Simulation summary

| Formula | Space group | Case | Functional | Remark | Result |
|---|---|---|---|---|---|
| rhombohedral Ce2SeCl2F2 | R-3m | - | HSE06 hybrid DFT | - | calculated layer band gap 3.74 eV |
| orthorhombic SrMg2Ag | Cmcm | (001) facet, top layer Mg, then SrAg | r2SCAN meta-GGA | - | surface energy 0.78 J/m² |
| C6H4CsNO3 | P21/c | self-trapped hole | r2SCAN+rVV10 | - | trapping energy 0.43 eV; level above valence band 0.99 eV; distortion energy 0.56 eV; hopping barrier 0.16 eV |
| cubic YCu7O12 | Im-3 | (211) facet, top layer O, then O, from the bulk band edges | r2SCAN meta-GGA | - | ionization energy 5.76 eV |
| SrMg9Al2 | I41/amd | (110) surface, ending in 2 Mg over 2 Mg and 2 Al | r2SCAN meta-GGA | - | work function 3.43 eV |
| monoclinic ordered CuIn0.5Ga0.5TeSe | C2 | (11-1) facet, top layer Se, then In, from the bulk band edges | HSE06 hybrid DFT | - | ionization energy 5.47 eV |
| LiGeBO4 | I-4 | N on O's site | r2SCAN with HSE06 band edges | - | zero phonon line (hole capture at charge -1) 3.53 eV; relaxation energy (hole capture at charge -1) 1.29 eV; mean phonon energy (hole capture at charge -1) 84 meV; lower bound on the Huang Rhys factor (hole capture at charge -1) 15.3; classical barrier to nonradiative capture (hole capture at charge -1) 0.98 eV; emission peak if radiative (hole capture at charge -1) 2.25 eV |
| SrTi2O5 | Cmcm | (100) surface, ending in SrTi2O5 over SrTi2O5 | r2SCAN meta-GGA | - | filled surface states above valence top 0.48 eV; tensile surface stress averaged over directions 2.1 N/m |
| tetragonal AgCu2PS4 | I-42m | copper-site vacancy, in the growth that favours it most | r2SCAN with HSE06 band edges | - | formation energy with Fermi level at valence band top (charge 0) 0.57 eV; formation energy with Fermi level at valence band top (charge -1) 0.67 eV |
| orthorhombic BaAl4O7 | Pnma | potassium incorporated on the barium sublattice | r2SCAN with HSE06 band edges | further charges may be stable | emission width at 300 K (electron capture at charge 0) 0.80 eV |
| diamond (carbon) | - | complex of substitutional sulfur and substitutional germanium | r2SCAN meta-GGA | - | lowest energy found relative to the nearest pair (charge +2, 2.52 Å apart) -0.91 eV; lowest energy found relative to the nearest pair (charge +2, 2.95 Å apart) -0.85 eV; lowest energy found relative to the nearest pair (charge +2, 3.56 Å apart) -0.75 eV |
| tetragonal Ca2SnGe2 | P4/mbm | (201) facet, top layer Ge, then Ca | r2SCAN meta-GGA | - | work function 3.61 eV |
| tetragonal CeCr4Al8 | I4/mmm | (101) facet, top layer half a plane of Al, then Al and Cr2Al2 | r2SCAN meta-GGA | - | work function 4.39 eV |
| Y4C7 | P21/c | Al on C's site, site 4e at 0.3 0.65 0.24, in the growth that favours it most | r2SCAN with HSE06 band edges | - | formation energy with Fermi level in mid gap 3.14 eV |
| triclinic ZnC6H2O4N2·2H2O | P-1 | hydrogen-site vacancy, site 2i at 0.2 0.75 0.64 | r2SCAN+rVV10 with HSE06 band edges | further charges may be stable | zero phonon line (electron capture at charge +1) 2.78 eV; relaxation energy (electron capture at charge +1) 1.05 eV; mean phonon energy (electron capture at charge +1) 136 meV; classical barrier to nonradiative capture (electron capture at charge +1) 0.71 eV; emission peak if radiative (electron capture at charge +1) 1.73 eV; emission width at 300 K (electron capture at charge +1) 0.90 eV |
| trigonal ordered W0.5Mo0.5S2 | P-3m1 | sulfur-site vacancy, site 2d at 1/3 2/3 0.44 | r2SCAN+rVV10 with HSE06 band edges | - | transition level above valence band (0/-1) 0.91 eV; transition level below conduction band (0/-1) 0.44 eV; transition level above valence band (-1/-2) 1.07 eV; transition level below conduction band (-1/-2) 0.28 eV |
| monoclinic Fe2Nb5VSe20 | Pm | - | r2SCAN+rVV10 | - | layer thickness between outermost nuclei 7.72 Å; layer spacing in the crystal 8.31 Å; shortest contact between layers 3.13 Å |
| tetragonal Y4ZrN5 | I4/m | - | r2SCAN meta-GGA | - | formation energy -1.97 eV per atom |
| RbSbO2 | C2/c | (010) surface, ending in Rb over Sb | r2SCAN meta-GGA | - | surface energy 0.16 J/m² |
| rhombohedral Mn2GaCr3Se8 | R-3m | (11-20) facet, top layer half a plane of Se, then half a plane of Cr, half a plane of Se and Mn2GaCrSe4 | r2SCAN meta-GGA | - | calculated gap at face 0.40 eV |
| Cu2Hg0.25Co0.75SnS4 | I-42m | random alloy | r2SCAN meta-GGA | - | mean sizes of spin moments in atomic spheres (Co) 2.25 μB |
| CrTi2Se6 | C2/m | (20-1) surface, ending in 3 Se over CrTi2 | r2SCAN+rVV10 | - | work function 5.96 eV |
| SnNb2O6 | C2/c | N on O's site, site 8f at 0.22 0.06 0.35 | r2SCAN with HSE06 band edges | further charges may be stable | unpaired electrons (charge 0) 1; unpaired electrons (charge -1) 0.00 |
| YTaN2 | Pnma | (100) surface, ending in YTa over N | r2SCAN meta-GGA | - | surface energy 2.65 J/m² |